We ran r²SCAN on Hf3C2Sb [P63/mmc] (+0.75% biaxial strain in the (0001) plane) and found that its a-axis lattice constant is 3.386 angstrom, its lattice parameter c is 19.04 angstrom, its crystal density is 11.97 g cm⁻³, its average nearest-neighbor distance is 2.400 angstrom, its shortest Hf nearest-neighbour distance is 2.255 angstrom and its longest Hf bond length in the first coordination shell is 2.384 angstrom.